We ran r2SCAN+rVV10 on Cd2 Cs1 La1 S2 Te2 (space group R-3m) and found that its magnetization M is 0.00 μB per atom.

We ran DFT-r2SCAN on Ga2 O9 Pd6 (space group F222) and found that its magnetization M is 0.00 μB per atom.

We ran DFT-r2SCAN on Os2 Sc1 Ta1 (space group Fm-3m) and found that its magnetization M is 0.00 μB per atom.

When C32 Si31 Ti1 (space group P-43m) is calculated with DFT-HSE06, the magnetization M is 0.00 μB per atom.

When As1 Cs1 S1 (space group C2/m) is calculated with HSE06+D3, the magnetization M is 0.00 μB per atom.

We ran r2SCANh on Li1 O4 Ta1 Zn1 (space group P4_322) and found that its magnetization M is 0.00 μB per atom.

We ran r2SCAN+rVV10 on Bi1 Na3 Se3 (space group R3c) and found that its magnetization M is 0.00 μB per atom.

When CdAs2 (cadmium diarsenide) (space group I4_122) is calculated with DFT-r2SCAN, the magnetization M is 0.00 μB per atom.

We ran DFT-r2SCAN on Li2HfTiIr2GeSi (space group R3m) and found that its magnetization M is 0.00 μB per atom.

When Ag3Au5S4 (space group R-3m) is calculated with DFT-r2SCAN, the magnetization M is 0.00 μB per atom.

We ran DFT-HSE06 on IrPTe (space group R3) and found that its magnetization M is 0.00 μB per atom.

When Al20 Fe7 Ga4 (space group Pm-3) is calculated with DFT-r2SCAN, the magnetization M is 0.00 μB per atom.

We ran DFT-r2SCAN on Li2 Mg1 O24 Sc4 Si8 (space group C2/m) and found that its magnetization M is 0.00 μB per atom.

We ran r2SCAN+rVV10 on Al1 C2 K1 N4 (space group Pnma) and found that its magnetization M is 0.00 μB per atom.

We ran DFT-r2SCAN on Ca1 N2 O6 Y6 (space group Fm-3m) and found that its magnetization M is 0.00 μB per atom.

We ran r2SCAN+U on Mn1 O6 Pd1 Pt2 (space group Cmmm) and found that its magnetization M is 0.00 μB per atom.

We ran r2SCAN+rVV10 on Ta3Sn (space group Pm-3n) and found that its magnetization M is 0.00 μB per atom.

We ran DFT-r2SCAN on Fe1 N2 Rb1 (space group Fd-3m) and found that its magnetization M is 0.00 μB per atom.

When Ta7 W1 (space group P-4m2) is calculated with DFT-r2SCAN, the magnetization M is 0.00 μB per atom.

When B1 Ta4 Te4 (space group Pbam) is calculated with rev-vdW-DF2, the magnetization M is 0.00 μB per atom.

We ran r2SCAN+U on F5 H1 Mn3 (space group Cmmm) and found that its magnetization M is 0.00 μB per atom.

We ran r2SCAN+rVV10 on RbErSbF7 (space group Cmcm) (remark: 4f moments left out) and found that its magnetization M is 0.00 μB per atom.

When Fe4CoAlSi4 (space group R3m) is calculated with DFT-PBEsol (remark: the magnetic order is undecided), the magnetization M is 0.02 μB per atom.

When Co1 Mg3 O4 (space group R-3m) is calculated with r2SCAN+U (remark: the magnetic order is undecided), the magnetization M is 0.38 μB per atom.

When Ag1 Mg2 Pd1 (space group Fm-3m) is calculated with DFT-r2SCAN, the magnetization M is 0.00 μB per atom.

We ran r2SCAN+rVV10 on Br1 F3 O4 Sb4 (space group Pm) and found that its magnetization M is 0.00 μB per atom.

When Mo3 O20 Ti4 Zn3 (space group P2/c) is calculated with r2SCANh, the magnetization M is 0.00 μB per atom.

We ran r2SCAN+U on MoO3 (molybdenum(VI) oxide) (space group Pc) and found that its magnetization M is 0.00 μB per atom.

When Ag1 Ga6 Y1 (space group P4/mmm) is calculated with DFT-r2SCAN, the magnetization M is 0.00 μB per atom.

We ran DFT-r2SCAN on ordered Sn0.75Ge0.25O2 (space group Cmmm) and found that its magnetization M is 0.00 μB per atom.

We ran DFT-r2SCAN on B1 Ir3 (space group R-3c) and found that its magnetization M is 0.00 μB per atom.

We ran SCAN on C1 Rh3 Sc1 (space group Pm-3m) and found that its magnetization M is 0.00 μB per atom.